DFT results

Formula  Case  Theory  Remark  Minimum F–Hf bond distance to the substrate [Å]  F-Hf bond length to surface (max) [Å]  Vertical distance above the highest heavy atom of the adsorbate-free surface [Å]
hydroxylated monoclinic HfO2(-111), with 2.3 terminal OH, 2.3 bridging OH and 2.3 H2O per nm²  F atom (bonded to 2 Hf of the surface) of reacted F2 (split into 2 × F (on Hf)), coverage 0.76 per nm²  r2SCAN+rVV10  other products may be lower  2.09  2.33  -0.8